{"formula": "hydroxylated m-HfO₂(1̄11) slab with 2.3 singly coordinated and 2.3 bridge-bonded OH groups per nm² of surface", "case": "C atom (in C7H9Ru; bonded to H, 2 C and Ru; one of 4 alike) of the adsorbed product of the step O-H* + Ru(EtCp)2 → O-Ru(EtCp)* + EtCpH, coverage 0.76 per nm²", "xc": "HSE06 ΔSCF on r²SCAN+rVV10 geometries", "remark": "not checked against measurements; the product may have lower forms", "core-level C 1s binding-energy shift (relative to C bonded to H, 2 C and Ru in gaseous Ru(EtCp)2, the lower in binding energy of 2 such) [eV]": 0.04}
{"formula": "a-SiO₂ carrying 2.1 trimethylsilyloxy groups and 2.1 OH per square nanometre", "case": "C atom (in C5H10O2; bonded to 3 H and C; one of 3 alike) of reacted tBuCOOH (turned into C6H13O2 (with CH3 from the slab, on Si)), coverage 0.69 per nm²", "xc": "HSE06 ΔSCF on r²SCAN+rVV10 geometries", "remark": "not checked against measurements; one small patch, and a learned potential made the glass; the surface is metastable, as it has a lower form; other products may be lower", "core-level C 1s binding-energy shift (relative to C bonded to 3 H and C in gaseous tBuCOOH, a mean over 3 such atoms) [eV]": -1.29}
{"formula": "(0001) surface of β-Si₃N₄ with NH₂ and NH coverages of 6.0 and 6.0 nm⁻²", "case": "C atom (in a molecule with no bond to the surface; bonded to 2 H, C and Ru; one of 2 alike) of intact adsorbed (2,4-dimethylpentadienyl)(ethylcyclopentadienyl)ruthenium, coverage 0.67 per nm²", "xc": "r²SCAN ΔSCF on r²SCAN+rVV10 geometries", "remark": "not checked against measurements", "core-level C 1s binding-energy shift (relative to C bonded to 2 H, C and Ru in gaseous Ru(EtCp)(dmpd)) [eV]": -0.69, "initial-state part of the C 1s shift (relative to C bonded to 2 H, C and Ru in gaseous Ru(EtCp)(dmpd)) [eV]": 0.07, "final-state (screening) part of the C 1s shift (relative to C bonded to 2 H, C and Ru in gaseous Ru(EtCp)(dmpd)) [eV]": -0.76}